Crystal; Case; Method; Remark; Result
Ge_Mg-doped MgZnO2 (Pmc21) at 6.25% site fraction, 1.3×10²¹ Ge/cm³; ordered alloy, neutral dopants in a periodic supercell, undoped r2SCAN lattice parameters, without SOC; LAK on r2SCAN geometries; "not checked against measurements; the valence band edge is ill-defined"; "calculated lowest in-gap IB mean energy, E − E_VBM 0.14 eV; calculated E_min(IB) − E_VBM for the lowest in-gap impurity band 0.05 eV; calculated lowest in-gap IB top above the VBM 0.23 eV; electron filling of the lowest impurity band in the bandgap 100 %; fraction on Ge of the lowest impurity band in the gap 0.0 %; weight on atoms neighboring Ge of the lowest impurity band in the band gap 21 %"
4H-SiC (P63mc) with Ti on 6.25% of the C sites (3.0×10²¹ cm⁻³); periodic array of neutral dopants, site beside 4 Si (quasi-cubic), at the undoped r2SCAN lattice, site symmetry m, no spin-orbit coupling; TASK on r2SCAN geometries; "not checked against measurements; the structure may be peculiar to so small a cell"; "calculated lowest in-gap IB mean energy, E − E_VBM 0.91 eV; calculated E_min(IB) − E_VBM for the lowest in-gap impurity band 0.52 eV; calculated lowest in-gap IB top above the VBM 1.23 eV; electron filling of the lowest impurity band in the bandgap 100 %; fraction on Ti of the lowest impurity band in the gap 36 %; weight on atoms neighboring Ti of the lowest impurity band in the band gap 32 %"